* amorphous InGaZnO4 with a low mass density of 4.75 g cm⁻³, Zn atom (bonded to 4 O; 3.43 Å from the defect) at an O vacancy holding one H (charge +1; as H on metal; the missing O was bonded to 1 In, 2 Ga and 1 Zn; nearest metals Ga at 1.9 Å, Ga at 2.2 Å, In at 2.3 Å, Zn at 2.5 Å and Ga at 3.0 Å): DFT (r2SCAN) (remark: not checked against measurements; a learned potential made the glass; without the cell's charged background, about 0.2 eV higher per unit of positive charge; with the core hole its sign may differ) initial-state Zn 1s binding-energy shift (relative to its element's mean in the defect-free film) -0.18 eV, initial-state Zn 1s binding-energy shift (relative to the same atom without the defect) 0.01 eV